C$_4$O$_2$Se$_4$ in P2$_1$/c, monoclinic, at 3 GPa by DD-RSH-CAM+SOC => calculated minimum direct band gap 4.058 eV
Hf$_4$MnRh$_3$ in P4/mmm, tetragonal, uniaxial strain ε = +1.6% along [110] by r²SCAN-L => calculated E$_{gap}$ 0.0 eV
LiAcFeH6 in P3m1 by PET-OMat-S (machine-learned potential) => stiffness matrix element C44 17.21 GPa, Voigt-Reuss-Hill Poisson ratio ν$_{VRH}$ 0.322, longitudinal wave speed c$_L$ in a polycrystal 4.124 km s⁻¹, aggregate shear-wave velocity V$_S$ 2.115 km s⁻¹, Debye temperature from elastic constants 328.5 K
TaNb$_9$ in P4/mmm, tetragonal by DFT-r2SCAN => volume per atom 18 Å^3/atom
La$_6$GeSb$_2$ in Amm2, orthorhombic by mBEEF => electronic DOS in a window of about ±0.2 eV centered on the Fermi energy 1.049 states/eV per atom
TiZr$_3$Co$_4$ in Pmmm, orthorhombic by DFT-PBEsol => crystal density 7.858 g/cm^3, average distance from each atom to its closest neighbor 2.590 Å, unit-cell parameter a 3.042 Å, b lattice parameter 4.330 Å, c 8.939 Å, average distance from the Ti site to its 8 nearest neighbors 2.568 Å
scheelite-type BaWO$_4$, uniaxial strain ε = -2.4% along [001] by GW (G₀W₀@r²SCAN) => calculated E$_{gap}$ 7.2 eV
CSe2 in Pbcn, at 2 GPa by HSE06+D3 => unit-cell parameter a 5.830 Å, b lattice parameter 7.564 Å, c 7.061 Å, crystal density 3.626 g/cm^3, average distance from each atom to its closest neighbor 1.684 Å, avg. 1NN shell distance (Se site) 1.684 Å